crystal	system	method	shortest bond from adsorbate Si to surface Co [Å]	shortest bond from adsorbate Si to surface Si [Å]	Cl-Si bond length within the adsorbate [Å]	Si-H bond length within the adsorbate [Å]
SiHCl$_2$ on Si-terminated CoSi$_2$(111) with 0.7 iPr-DAD nm⁻² preadsorbed	1.49 nm² cell, iPr-dad: 1,4-diisopropyl-1,4-diazabutadiene	rev-vdW-DF2	2.29	2.84	2.13	1.50